scalar-relativistic PBE0 predicts that a pair of neutral He and Se atoms in vacuum (lowest electronic state found, relative to the separated-atom limit) (remark: not checked against measurements) has an interaction energy (0.07 Å apart) of 8232.7 eV, an interaction energy (0.1 Å apart) of 4823.0 eV, an interaction energy (0.125 Å apart) of 3360.4 eV, an interaction energy (0.15 Å apart) of 2442.9 eV, an interaction energy (0.2 Å apart) of 1394.9 eV and an interaction energy (0.25 Å apart) of 861.3 eV.
r²SCAN predicts that an excess oxygen atom in a-Ta4N (one structural model, energetically preferred site, distances to Ta: 2.02, 2.05, 2.09, 2.14 Å) (remark: a most stable site has a host atom moved to another place, and a lower one may have been missed; a learned potential made the glass) has a Bader charge of O of -1.32 e, a rough partial volume of O of 10.4 Å³ and a largest displacement of a host atom (one of N) of 1.93 Å.
r²SCAN predicts that an In atom (bonded to 5 O; 3.58 Å from the defect) at an O vacancy (charge +2; the missing O was bonded to 1 In and 2 Ga; nearest metals Ga at 2.1 Å, In at 2.3 Å, Ga at 2.8 Å, In at 3.4 Å and Ga at 3.4 Å) in amorphous In-Ga oxide (In:Ga = 3:1) (remark: not checked against measurements; a learned potential made the glass; includes a lasting rearrangement of the glass; without the cell's charged background, about 0.2 eV higher per unit of positive charge; with the core hole its sign may differ) has an initial-state In 1s binding-energy shift (relative to its element's mean in the defect-free film) of 0.38 eV and an initial-state In 1s binding-energy shift (relative to the same atom without the defect) of -0.02 eV.
HSE06 on r2SCAN geometries (VASP) predicts that interstitial Li at the intrinsic stacking fault on (111) in Si in Fd-3m (charge +1) (remark: not checked against measurements) has a segregation energy (on the lowest site in the fault, negative if bound) of -0.129 eV.
HSE06 on r2SCAN geometries gives a Zn atom (with a share of the trapped electrons; neighbours O at 1.97, 1.99 and 2.17 Å; nearest metal Ga at 2.66 Å; 1.49 Å from the defect) at an O vacancy (charge 0; the missing O was bonded to 1 Ga and 2 Zn; nearest metals Zn at 1.5 Å, Ga at 1.7 Å, Zn at 1.9 Å, Zn at 3.2 Å and Zn at 3.5 Å) in amorphous InGaZnO4 generated with a cooling rate of 3 K/ps (remark: such values missed their lab check; a learned potential made the glass) a quadrupole coupling C_Q of ⁶⁷Zn of 13.9 MHz and a field-gradient asymmetry η of 0.42.
CCSD(T)//ωB97X-D3(BJ) predicts that the gas-phase silylation Al(CH3CH(CH3)O)(CH3)2 + SiH4 → Al(CH3CH(CH3)O)(SiH3)(CH3) + CH4 (remark: not checked against measurements) has a reaction enthalpy at 298 K of -1.1 kJ/mol.
LDA gives perovskite SrTiO3 with 1 Zn for Ti and 2 Nb for Ti in 8 formula units (lowest arrangement found, stress-free, space group P4, pseudocubic axes a ≤ b ≤ c, single domain at 0 K and fixed strain) (remark: the same calculation in r2SCAN+rVV10 missed its lab check; a very soft mode makes the permittivity uncertain along one axis; functionals give different space groups; the cell is polar, so this may be a frozen ferroelectric's response; omits the quantum motion that keeps real SrTiO3 non-polar) a lowest principal static permittivity of 73.8, a middle principal static permittivity of 361 and a highest principal static permittivity of 361.
r2SCAN+rVV10 predicts that HfO2, polar orthorhombic phase (Pca21) ((001)-oriented film, +3% biaxial strain) has a volume per cation site of 34.57 Å³, a mean polar displacement of the anions from their fluorite sites of 0.247 Å and a mean in-plane stress (positive if tensile) of 12.2 GPa.
DD-r2SCAN gives Os on Ga's site in wurtzite GaN in P63mc (net spin 1 μB at charge +2 and 0 μB at charge +1) (remark: such values missed their lab check) a vertical emission energy if radiative (electron capture at charge +2) of 1.91 eV, a vertical photoionization energy (electron release from charge +1) of 2.96 eV, a vertical emission energy if radiative (hole capture at charge +1) of 0.73 eV and a vertical photoionization energy (hole release from charge +2) of 1.78 eV.
HSE06 ΔSCF on r2SCAN+rVV10 geometries predicts that an O atom (in C2H2F3O2; bonded to H and C) of reacted CF3COOH (turned into C2H2F3O2 (with H from the slab, on Si)) on Si0.5Ge0.5(100)-(2×1) with the dangling bond of every dimer atom saturated by one H (at a coverage of 0.82/nm²) (remark: not checked against measurements; one random arrangement of the alloy; other products may be lower) has a core-level O 1s binding-energy shift (relative to O bonded to H and C in gaseous CF3COOH) of -3.36 eV.
HSE predicts that polar orthorhombic (Pca2_1) HfO2, Y on 6.25% of cation sites, Sc on 6.25% of cation sites, compensating O vacancies on 3.12% of O sites (unstressed, disorder represented by a single Hf28Y2Sc2O62 quasirandom cell) (remark: not checked against measurements) has a mean optical permittivity of 4.31.
r2SCAN+rVV10 predicts that dual cation-doped m-ZrO2 (P21/c) with Al on 12.5% and Ti on 6.25% of cation sites and charge-compensating vacancies on 3.12% of O sites (unstressed, disorder represented by a single Zr26Al4Ti2O62 quasirandom cell) (remark: not checked against measurements) has a computed band gap (counting any defect levels) of 3.31 eV.
PBE0-D3(BJ)//ωB97X-D3(BJ) gives gas-phase negative ion formation via e⁻ + RuHCl → RuH + Cl⁻ (remark: not checked against measurements; a ground state's spin is unsure) a thermochemical threshold energy at 0 K of -0.03 eV.
ωB97X-D3(BJ) predicts that gaseous WCl5(OEt)⁺ (doublet, cation of: pentachloro(ethoxo)tungsten) (remark: the ion is at best metastable) has a Hirshfeld charge on the W atom of 0.64 e, a least positive Hirshfeld charge on one Cl atom of -0.04 e, a most positive Hirshfeld charge on one Cl atom of 0.06 e, a Hirshfeld charge on the ethoxo ligand of 0.18 e, a Hirshfeld spin population on the W atom of 0.01 and a lowest Hirshfeld spin population on one Cl atom of 0.00.
LDA predicts that wurtzite Al0.67Sc0.33N with B on 16.7% of the cation sites ((0001) film at +2% biaxial strain, one quasi-random Al24Sc16B8N48 cell, uniform polarization reversal through the layered hexagonal structure) has a spontaneous polarization (half the charge switched along c) of 84.0 μC/cm².
LAK on r2SCAN geometries predicts that an O atom (bonded to 1 Ga and 3 Zn at 1.89 to 2.02 Å) in amorphous ternary oxide containing gallium and zinc in a mole ratio of 1 to 2 (defect-free, melt-quenched sample 1) (remark: such values missed their lab check; a learned potential made the glass) has a quadrupole coupling C_Q of ¹⁷O of 2.84 MHz.
PBEsol ΔSCF on r2SCAN+rVV10 geometries gives a surface Ga atom (bonded to 2 F and 3 O; 1.6 Å below the surface's top heavy atom; one of 4 alike) of fluorinated β-Ga2O3(010), with 2.9 terminal F and 8.7 bridging F per nm² (remark: its lab check passed, but had no case like this; the surface is metastable, as it has a lower form; its calibration, in a metal, may not carry over) a core-level Ga 2p3/2 binding energy (from the vacuum level, calibrated to one measured line) of 1124.39 eV.
GGA-PBEsol predicts that (La, Li) co-doped anatase TiO2 (1 La_Ti + 1 Li_i in 8 f.u.) (most favorable arrangement found, P1 symmetry, no external stress) (remark: not checked against measurements) has a computed band gap of 1.83 eV.
ωB97M-V//ωB97X-D3(BJ) gives the gas-phase dissociation SbH2(OMe)⁻ → SbH2 + OCH3⁻ (remark: not checked against measurements) a dissociation energy at 0 K of 1.21 eV.
rev-vdW-DF2 predicts that the reaction RuCp2(g) + AlH3(N(CH3)3)(g) → RuAl(s) + 2 CpH(g) + N(CH3)3(g) + 1/2 H2(g) (remark: this method missed its lab check, putting depositions too far uphill) has an electronic reaction energy of -1.21 eV, a reaction free energy with each gas at 1 bar (200 °C) of -2.27 eV, a reaction free energy with each gas at 1 bar (300 °C) of -2.50 eV and a reaction free energy with each gas at 1 bar (400 °C) of -2.73 eV.
optB88-vdW//rev-vdW-DF2 gives SiBr2CH3(ads) on NbSi2(10-12) with Si termination (remark: the same calculation in rev-vdW-DF2 missed its lab check; some starts fell apart, so it may be short-lived) a formation energy (against CH4(g), SiH4(g), HBr(g) and H2(g)) of -2.44 eV.
RPBE + transition-state theory with a kT/h prefactor predicts that a Si dangling bond (backed by three Si, a centre of the Pb family) near the interface of SiO2 on fully strained Si0.75Ge0.25(110) (a_∥ = a_Si) (0.9 Å into the Si0.75Ge0.25 from interface 1, total charge 0, reaction: Si• + HF → Si-F + H) (remark: one path at one site in one model; the released atom ends up bonded, not free; not checked against measurements) has a log10 of the zero-point-corrected forward rate per second (at 125 °C) of 4.4, a log10 of the zero-point-corrected forward rate per second (at 400 °C) of 8.1, a log10 of the zero-point-corrected reverse rate per second (at 125 °C) of 0.1 and a log10 of the zero-point-corrected reverse rate per second (at 400 °C) of 5.6.
LDA predicts that Si-doped wurtzite Al0.67Sc0.33N with Si on 12.5% of cation sites and charge-compensating vacancies on 4.17% of cation sites (unstressed, disorder represented by a single Al24Sc16Si6N48 quasirandom cell) (remark: the same calculation in r2SCAN+rVV10 missed its lab check) has an electromechanical coupling kt² of 19.2 %.
r2SCAN ΔSCF on r2SCAN+rVV10 geometries gives a surface Ti atom (bonded to 5 O, and to N of the adsorbate; 1.4 Å below the adsorbate-free surface's top heavy atom) beside reacted Hf(NMe2)4 (turned into C8H25HfN4 (with H from the slab, on O and Ti)) on hydroxylated anatase TiO2(001), with 4.7 terminal OH per nm² (coverage 0.78 per nm²) (remark: its lab check passed, but had no case like this; the real surface's full reconstruction is left out; its calibration, in a metal, may not carry over; other products may be lower; less sure, as electrons probably drifted into a level that the hole pulls down; less sure for a transition metal in a compound) a core-level Ti 2p3/2 binding energy (from the vacuum level of the adsorbate-free surface, calibrated to one measured line) of 463.03 eV.
r2SCAN-D4/SMD//B3LYP-D4 predicts that the rupture of the Sn–N bond of Sn(OH)3-NHSn(OH)3 (a molecular model of the oxidised surface of tin nitride) by the HF2⁻ anion in water (with 3 extra explicit water molecules and 1 M etchant, route where the new group first attaches to the metal) (remark: this method missed its lab check; includes the metal's uptake of water; the metal may hold too few waters; forms with a further bridge, which can be much lower, were left out) has a Gibbs energy of the reactant complex relative to the separated reactants (25 °C) of -122.2 kJ/mol, a Gibbs energy of the first transition state relative to the separated reactants (Sn-F forms and H transfer, 25 °C) of -112.3 kJ/mol, a Gibbs energy of the first intermediate relative to the separated reactants (with the bond whole and a new group other than water on the metal, 25 °C) of -153.7 kJ/mol, a Gibbs energy of the second transition state relative to the separated reactants (Sn-F forms and H transfer, 25 °C) of -94.3 kJ/mol, a Gibbs energy of the second intermediate relative to the separated reactants (with the bond whole and a new group other than water on the metal, 25 °C) of -152.6 kJ/mol and a Gibbs energy of the third transition state relative to the separated reactants (Sn-N breaks, 25 °C) of -92.9 kJ/mol.
r2SCAN+rVV10 gives antipolar Pbca Hf0.5Zr0.5O2 co-doped with 6.25% Al and 6.25% Sc on the cation sublattice and charge-compensated by 3.12% vacancies on the O sublattice (unstressed, disorder represented by a single Hf14Zr14Al2Sc2O62 quasirandom cell) (remark: not checked against measurements) a computed band gap (counting any defect levels) of 4.13 eV.
PBEsol on r2SCAN+rVV10 geometries predicts that perovskite-phase CaTiO3 ((001) epilayer with +1% biaxial strain, sp. gr. P1, pseudocubic a ≤ b) (remark: not checked against measurements) has a mean Born effective charge of Ca along a of 2.47 e, a mean Born effective charge of Ca along b of 2.43 e, a mean Born effective charge of Ca along c of 2.44 e, a mean Born effective charge of Ti along a of 6.66 e, a mean Born effective charge of Ti along b of 6.73 e and a mean Born effective charge of Ti along c of 6.98 e.
scalar-relativistic r2SCAN gives a pair of neutral O and Rh atoms in vacuum (in the lowest electronic state located) an energy of the next electron configuration found above the lowest (0.2 Å apart) of 0.61 eV, an energy of the next electron configuration found above the lowest (0.25 Å apart) of 0.98 eV, an energy of the next electron configuration found above the lowest (0.6 Å apart) of 0.09 eV, an energy of the next electron configuration found above the lowest (0.7 Å apart) of 0.36 eV, an energy of the next electron configuration found above the lowest (0.8 Å apart) of 0.41 eV and an energy of the next electron configuration found above the lowest (0.9 Å apart) of 0.30 eV.
GGA-PBEsol predicts that wurtzite-type AlN with beryllium substituted on 4.17% and silicon on 4.17% of the cation sites (unstressed, disorder represented by a single Al44Be2Si2N48 quasirandom cell) has a static permittivity perpendicular to c (at fixed strain) of 8.43 and a static permittivity along c (at fixed strain) of 9.99.
harmonic transition-state theory on rev-vdW-DF2 predicts that CH3C(C)C(CH3)CO* → CH2C(C)C(CH3)CO* + H* on Ru(10-15) (remark: this method missed its lab check on barriers) has a log10 of the forward rate constant in s⁻¹ (200 °C) of 12.4, a log10 of the forward rate constant in s⁻¹ (300 °C) of 12.4, a log10 of the forward rate constant in s⁻¹ (400 °C) of 12.4 and a log10 of the backward rate constant in s⁻¹ (300 °C, per site at unit coverages) of 7.0.
r²SCAN gives an O atom (bonded to 3 In; to 3 In and 1 Zn without the defect; 3.32 Å from the defect) at an O vacancy holding one H (charge -1; as H on metal; the missing O was bonded to 3 In and 1 Zn; nearest metals Zn at 1.8 Å, In at 2.2 Å, In at 2.7 Å, In at 2.8 Å and In at 3.4 Å) in amorphous multicomponent oxide with In, Ga and Zn cations in a mole ratio of 2:1:1 (remark: not checked against measurements; a learned potential made the glass; it may ionize in a larger cell; metals trap two of the electrons, and in HSE06 such forms are almost never as stable as charge +1; without the cell's charged background, about 0.2 eV higher per unit of positive charge; with the core hole its sign may differ) an initial-state O 1s binding-energy shift (relative to its element's mean in the defect-free film) of -0.30 eV and an initial-state O 1s binding-energy shift (relative to the same atom without the defect) of -0.41 eV.
harmonic transition-state theory on optB88-vdW//rev-vdW-DF2 predicts that the dissociation of adsorbed AlCl2F into adsorbed AlCl2 and F on the Al/Co-terminated CoAl(110) surface (remark: the same calculation in rev-vdW-DF2 missed its lab check on barriers; no saddle was found on the path) has a log10 of the forward rate constant in s⁻¹ (200 °C) of 7.1, a log10 of the forward rate constant in s⁻¹ (300 °C) of 8.3, a log10 of the forward rate constant in s⁻¹ (400 °C) of 9.2, a log10 of the backward rate constant in s⁻¹ (300 °C, per site at unit coverages) of 13.1 and a log10 of the reaction probability per collision from the gas (300 °C) of 0.0.